Simulation summary

Crystal  Space group  Case  Functional  Remark  Result
HfPd₉Bi₂  P4/mmm, #123  neutral interstitial Bi (Biᵢ), relative to the pure elements, supercell of 24 atoms  r2SCAN  doubtful: the cell, or its vacuum, may be too small for this result  formation energy 2.98 eV
ordered CaZnSi₀.₅Ge₀.₅  P6̄m2, #187  (112̄0)-oriented surface, 6.3 Å slab  PBEsol  -  density of states within about 0.2 eV of the Fermi level 0.614 states/eV per atom
SrCuCo₂F₈  Cmmm, #65  (010)-oriented surface, 3.6 Å slab  r2SCAN  -  ionization energy 5.57 eV
Hf4S4SeTe3  P3m1  Br substituting for S (site 2 of 4), 1 in 12  HSE06+D3(BJ)  -  density of states within about 0.4 eV of the Fermi level 0.241 states/eV per atom
ordered KTa₀.₅Nb₀.₅O₃  Imm2, #44  -  HSE06  -  energy of mixing from KNbO3 and KTaO3 in the Amm2 structure 3.706 meV/atom
Zr₂Ni₂Au  P4/mbm, #127  -  SCAN+rVV10  doubtful: it includes the strain energy of another functional's geometry  formation energy -0.69 eV per atom
KN₂O₂SF₅  P2₁/m, #11  P at the O position (PO) (2-fold site), on 1 of 8 sublattice sites  rVV10  -  theoretical gap between filled and empty levels 1.141 eV
Y₆Rh₅Cu  Cmmm, #65  (010)-oriented surface, 14.3 Å slab  r2SCAN  -  mean distance to the nearest neighbour 2.883 Å; distance between the film's outermost nuclei 12.29 Å; shortest distance between two atoms 2.769 Å